L12 TiPd<sub>3</sub>, +2.4% biaxial strain parallel to (111)
functional: HSE06 hybrid DFT
remark: doubtful: the average over energy may be far from the value at the Fermi level itself, and can even change the other way
electronic density of states near the Fermi level (within about 0.2 eV): 0.324 states/eV per atom
average Fermi velocity: 3.066 10⁵ m/s

LaIrFeB<sub>2</sub> (space group I-4m2, #119)
functional: HISS
electronic density of states near the Fermi level (within about 0.2 eV): 0.159 states/eV per atom

EuCa<sub>6</sub> (space group R-3, #148), +1.2% biaxial strain parallel to (0001)
functional: HSE06 hybrid DFT
remark: doubtful: the average over energy may be far from the value at the Fermi level itself, and can even change the other way
electronic density of states near the Fermi level (within about 0.2 eV): 0.999 states/eV per atom

NiV<sub>2</sub>Se<sub>6</sub> (space group C2/m, #12)
functional: HISS
electronic density of states near the Fermi level (within about 0.2 eV): 0.148 states/eV per atom

Er<sub>2</sub>NO (space group R-3m, #166)
functional: r2SCAN+SOC
remark: not the ground state
electronic density of states near the Fermi level (within about 0.2 eV): 0.766 states/eV per atom
highest spin moment of any atom: 2.715 μ_B
maximum on-site orbital magnetic moment (absolute value): 0.964 μ_B

InAuAs2 (space group C2/m), +1.6% biaxial strain in the (001) plane
functional: DFT (PBEsol)
electronic density of states near the Fermi level (within about 0.2 eV): 0.249 states/eV per atom
average Fermi velocity: 8.959 10⁵ m/s
strain energy: 3.976 meV per atom
average of the two in-plane principal stresses (tension taken as positive): 1.893 GPa

NbMoSe<sub>4</sub> (space group R3m, #160), P = 1.5 GPa
functional: vdW-DF2
electronic density of states near the Fermi level (within about 0.2 eV): 0.505 states/eV per atom

MnTa<sub>3</sub>B<sub>4</sub> (space group Pmm2, #25)
functional: r2SCAN meta-GGA
electronic density of states near the Fermi level (within about 0.2 eV): 0.262 states/eV per atom
spin polarization near the Fermi level: 29.46 %
highest spin moment of any atom: 2.778 μ_B

WCo<sub>3</sub>Si<sub>5</sub> (space group I-4m2, #119), +1.6% (001) biaxial strain, out-of-plane dimension fixed
functional: r2SCAN meta-GGA
electronic density of states near the Fermi level (within about 0.2 eV): 0.268 states/eV per atom
strain energy: 9.417 meV per atom
average of the two in-plane principal stresses (tension taken as positive): 6.972 GPa

Y<sub>2</sub>Re<sub>2</sub>CSi<sub>2</sub> (space group C2/m, #12)
functional: DFT-LDA
electronic density of states near the Fermi level (within about 0.2 eV): 0.553 states/eV per atom

Sn<sub>3</sub>Se<sub>4</sub> (space group C2/m, #12), -3% (001) biaxial strain, out-of-plane dimension fixed
functional: WC
electronic density of states near the Fermi level (within about 0.2 eV): 0.358 states/eV per atom

Nb7Sn (space group I4/mmm)
functional: PBEsol+SOC
electronic density of states near the Fermi level (within about 0.2 eV): 1.165 states/eV per atom

ZrSi<sub>2</sub> (zirconium disilicide) (space group Cmcm, #63)
functional: DFT-LDA
electronic density of states near the Fermi level (within about 0.2 eV): 0.224 states/eV per atom

Ru3Ir2Co2 (space group R-3m)
functional: DFT (PBEsol)
electronic density of states near the Fermi level (within about 0.2 eV): 1.186 states/eV per atom
spin polarization near the Fermi level: -11.65 %
highest spin moment of any atom: 1.401 μ_B

VTi<sub>2</sub>SiC<sub>4</sub> (space group P3m1, #156)
functional: DFT (PBEsol)
electronic density of states near the Fermi level (within about 0.2 eV): 0.455 states/eV per atom

CeZnPb (space group P63/mmc)
functional: DFT (PBEsol)
remark: doubtful
electronic density of states near the Fermi level (within about 0.2 eV): 2.882 states/eV per atom

TaPtSe<sub>3</sub>Te (space group Cm, #8), -2% biaxial strain parallel to (100)
functional: r2SCAN+D3(BJ)
electronic density of states near the Fermi level (within about 0.2 eV): 0.554 states/eV per atom
strain energy: 7.781 meV per atom
average of the two in-plane principal stresses (tension taken as positive): -2.697 GPa

Zr4PbC2Se (space group P-6m2)
functional: vdW-DF3-opt2
electronic density of states near the Fermi level (within about 0.2 eV): 0.366 states/eV per atom

MgZrCo<sub>2</sub> (space group Fm-3m, #225), +1.5% biaxial strain parallel to (110)
functional: OFR2
electronic density of states near the Fermi level (within about 0.2 eV): 0.375 states/eV per atom
average Fermi velocity: 3.143 10⁵ m/s

Y<sub>2</sub>Zn<sub>2</sub>Cd (space group P4/mbm, #127)
functional: vdW-DF-cx
remark: doubtful
electronic density of states near the Fermi level (within about 0.2 eV): 0.893 states/eV per atom

CrRh<sub>4</sub> (space group I4/m, #87), -3% biaxial strain parallel to (001)
functional: DFT (PBEsol)
electronic density of states near the Fermi level (within about 0.2 eV): 1.117 states/eV per atom
spin polarization near the Fermi level: 12.70 %
highest spin moment of any atom: 1.248 μ_B
strain energy: 34.47 meV per atom
average of the two in-plane principal stresses (tension taken as positive): -14.49 GPa

MnRh<sub>2</sub>Si (space group Fm-3m, #225)
functional: r2SCAN meta-GGA
electronic density of states near the Fermi level (within about 0.2 eV): 0.291 states/eV per atom
average Fermi velocity: 5.537 10⁵ m/s
spin polarization near the Fermi level: 71.55 %
modulus of rigidity (Hill average): 73.18 GPa
E<sub>VRH</sub>: 198.3 GPa
C<sub>11</sub>: 285.8 GPa

CrFeRhGe (space group F-43m, #216)
functional: mBEEF
electronic density of states near the Fermi level (within about 0.2 eV): 0.672 states/eV per atom
average Fermi velocity: 1.928 10⁵ m/s
spin polarization near the Fermi level: 84.87 %
highest spin moment of any atom: 2.418 μ_B

delafossite PdCoO<sub>2</sub> (space group R-3m, #166), uniaxial strain ∥ [0001]: -1%
functional: OFR2
electronic density of states near the Fermi level (within about 0.2 eV): 0.139 states/eV per atom